DFT results

Task: estimate the rigid-ion Morse (force field) result for bunsenite (NiO) (under biaxial strain of -1.2% in the (001) plane) (remark: not the ground state).
Answer: strain energy per atom 3.365 meV per atom and ⟨σ_∥⟩ (tension positive) -5.052 GPa

Q: What does LDA give for vacancy-ordered double perovskite Cs2TeCl6 (uniaxially strained by -1% along [110])?
A: The strain energy per atom is 0.260 meV per atom and the uniaxial stress (+ tensile, − compressive) is -0.299 GPa.

Q: What does MACE-MPA-0 (machine-learned potential) give for GeSiCSn in P3m1 (+1.2% uniaxial strain along [0001])?
A: The strain energy per atom is 1.142 meV per atom and the uniaxial stress (+ tensile, − compressive) is 1.590 GPa.

Task: estimate the SevenNet-0 (machine-learned potential) result for Fe6Co2PtNi3 in Pm (under biaxial strain of +2.4% in the (001) plane).
Answer: strain energy per atom 5.809 meV per atom and ⟨σ_∥⟩ (tension positive) 3.128 GPa

Task: estimate the PBE result for ordered CsAuBr1.5Cl1.5 in Fmm2 ((100) in-plane biaxial strain of -3.6%, no out-of-plane cell relaxation) (remark: doubtful).
Answer: strain energy per atom 8.950 meV per atom

Task: estimate the PET-MAD-S 1.6 (machine-learned potential) result for Al5C3N in P6_3/mmc (uniaxially strained by +2% along [0001]).
Answer: strain energy per atom 3.929 meV per atom and uniaxial stress (+ tensile, − compressive) 5.583 GPa

Task: estimate the PET-OMat-S (machine-learned potential) result for Sr3HfMn2O9 in P4mm (-1.5% biaxial strain in the (001) plane).
Answer: strain energy per atom 5.631 meV per atom and ⟨σ_∥⟩ (tension positive) -4.665 GPa

Task: estimate the WC result for zinc-blende ZnS in F-43m (+0.5% uniaxial strain along [110]).
Answer: strain energy per atom 0.137 meV per atom and uniaxial stress (+ tensile, − compressive) 0.460 GPa